{"formula": "amorphous InGaZnO4 of low density (5.53 g/cm³)", "case": "Ga atom (bonded to 4 O; 3.89 Å from the defect) at an O vacancy holding one H (charge -1; as H on metal; the missing O was bonded to 1 Ga and 3 Zn; nearest metals Zn at 2.0 Å, Ga at 2.2 Å, Zn at 2.5 Å, Zn at 2.5 Å and Zn at 2.7 Å)", "xc": "r2SCAN meta-GGA", "remark": "such values missed their lab check; a learned potential made the glass; it may ionize in a larger cell; metals trap two of the electrons, and in HSE06 such forms are almost never as stable as charge +1", "⁷¹Ga C_Q [MHz]": 12.3, "electric field gradient asymmetry parameter": 0.81}
{"formula": "HNEt2 adsorbed on bare cubic TaN(100), distorted", "case": "coverage 0.65 per nm², intact", "xc": "rev-vdW-DF2", "remark": "the thin slab distorts; the surface is metastable, as it has a lower form", "shortest bond from adsorbate N to surface Ta [Å]": 2.37}
{"formula": "Cu(111) (clean surface)", "case": "reaction SiMe2(NMe2)2 → C6H17N2Si* + H* (by C-H scission; SiMe2(NMe2)2 = bis(dimethylamino)dimethylsilane), 0.88 nm² cell", "xc": "rev-vdW-DF2//r2SCAN+rVV10", "remark": "not checked against measurements", "ΔE, separated reactants → adsorbed products, annealed surface [eV]": -0.07}
{"formula": "magnesium and tantalum co-doped AlN, hexagonal BN-like polymorph with planarity enforced, 16.7% and 8.33% of cation sites respectively", "case": "stress-free, one quasi-random Al36Mg8Ta4N48 cell", "xc": "HSE06 on r2SCAN+rVV10 geometries", "remark": "not checked against measurements", "highest occupied level relative to that of the wurtzite phase, aligned at the anions [eV]": 0.62, "ΔEc relative to wurtzite (anion-aligned) [eV]": -0.54}
{"formula": "hcp Ru(11-20) roughened by 0.25 monolayer of its own atoms on random lattice sites", "case": "mean of 2 samples, 80 Å² surface cell", "xc": "LAK + Boltzmann transport", "remark": "the same calculation in r2SCAN missed its lab check", "diffusivity of surface scattering, 1 - p (0 if perfectly specular)": 0.785, "one surface's contribution to (ρ − ρ0)d in a thick film, averaged over all current directions [μΩ cm nm]": 6.03, "surface-scattering contribution to the resistivity–thickness product per surface, thick-film limit, current along [0001] [μΩ cm nm]": 3.19, "surface-scattering contribution to the resistivity–thickness product per surface, thick-film limit, current along [1-100] [μΩ cm nm]": 8.87}
{"formula": "F + Bi system (two neutral atoms in free space)", "case": "lowest electronic state found, the interaction energy over the bare nuclei's repulsion", "xc": "scalar-relativistic r2SCAN", "remark": "not checked against measurements; lacks spin-orbit coupling, which matters here", "screening function φ(1.5 Å)": 0.000469, "screening function φ(1.6 Å)": -1.66e-05, "screening function φ(1.8 Å)": -0.000548}
{"formula": "amorphous In-Ga-Zn-O (In:Ga:Zn = 1:3:6)", "case": "random O atom, defect-free", "xc": "LAK with a full core hole on r2SCAN geometries", "remark": "such values missed their lab check; a learned potential made the glass", "average O K-edge NEXAFS onset energy (5 sites each bonded to 1 Ga and 3 Zn, 0.25 Mb cross-section criterion, 1 eV broadening, aligned using the experimental ZnO peak) [eV]": 532.45, "arithmetic mean of the oxygen K-edge onsets of the 6 sites with bonds to 1 indium, 1 gallium and 2 zinc atoms (defined at 0.25 Mb, 1 eV spectral broadening, energy axis calibrated with the measured ZnO peak) [eV]": 532.04, "average O K-edge NEXAFS onset energy (3 sites each bonded to 1 In and 3 Zn, 0.25 Mb cross-section criterion, 1 eV broadening, aligned using the experimental ZnO peak) [eV]": 531.96, "O K-edge XAS centroid (528–548 eV, 1 eV broadening, calibrated to the measured ZnO peak, averaged over 32 sites) [eV]": 538.55, "O K-edge absorption centroid (528–548 eV, 1 eV broadening, calibrated to the measured ZnO peak, minimum over 32 sites) [eV]": 538.06, "O K-edge XANES centroid energy (max. of 32 sites, range 528–548 eV, broadening 1 eV, calibrated to the expt. ZnO peak) [eV]": 538.81}
{"formula": "MnP-type NiSi (111) twin boundary with Cl in place of Ni", "case": "0.88 solute atoms per nm²", "xc": "r2SCAN + Landauer transport", "remark": "this method missed its lab check on pure metals' clean boundaries; may not be converged", "increase in resistance-area product over the clean boundary [fΩ m²]": 0.050, "specific resistance [fΩ m²]": 1.60, "mean electron reflectivity [%]": 49.6, "Landauer conductance per unit area [×10¹⁵ S/m²]": 0.3088}